DFT results

HSE predicts that a neutral Ta-on-Ti antisite (site 3 of 3) in Ti3TaWC5 (R3m) (40-atom cell, from the pure elements) (remark: doubtful: it includes the strain energy of another functional's geometry) has a formation energy of 0.60 eV.
r²SCAN gives a neutral Te vacancy (site 7 of 10) in triclinic Nb3Te5 (P1) (32-atom supercell, Te-rich conditions) a formation energy of 2.94 eV.
r2SCAN+D4 predicts that a neutral Zn-on-Cd antisite in CdZnSe2 (I-42d) (32-atom cell, from the pure elements) has a formation energy of -0.07 eV.
r²SCAN gives a neutral In vacancy (site 5 of 7) in In7AlAs8 (R3m) (48-atom cell, from the pure elements) (remark: doubtful) a formation energy of 3.84 eV.
r²SCAN predicts that neutral antisite Pt on the Sn sublattice in tetragonal Pt9InSn2 (P4/mmm) (24-atom simulation cell, with respect to the elemental phases) has a formation energy of 2.23 eV.
rVV10 gives neutral interstitial F in trigonal ordered InSe0.875S0.125 (P3m1) (48-atom simulation cell, with respect to the elemental phases) a formation energy of -2.68 eV.
BEEF-vdW gives a neutral Si vacancy in Cu2MnSiS4 (I-42m) (32-atom cell, from the pure elements) (remark: doubtful: it includes the strain energy of another functional's geometry) a formation energy of 3.06 eV.
MS-PBEl gives neutral interstitial N in rhombohedral Ag3Ga2Al6 (R-3m) (44-atom simulation cell, with respect to the elemental phases) (remark: doubtful: it includes the strain energy of another functional's geometry) a formation energy of -1.04 eV.